| Crystal | Functional | Remark | Electronic reaction energy [eV] | Reaction free energy with each gas at 1 bar (200 °C) [eV] | Reaction free energy with each gas at 1 bar (300 °C) [eV] | Reaction free energy with each gas at 1 bar (400 °C) [eV] |
|---|---|---|---|---|---|---|
| reaction MoH2Cp2(g) + 4 CH3OH(g) → Mo(s) + 5 C2H4(g) + 4 HCHO(g) | optB88-vdW//rev-vdW-DF2 | this method missed its lab check, putting depositions too far uphill | 4.25 | 0.61 | -0.05 | -0.71 |
| reaction TiCpCl3(g) + 4 Al(CH3)3(g) + 13/2 H2(g) → Al3Ti(s) + AlCl3(g) + CpH(g) + 12 CH4(g) | r2SCAN+rVV10//rev-vdW-DF2 | this method missed its lab check, putting depositions too far uphill | -8.41 | -7.77 | -7.85 | -7.88 |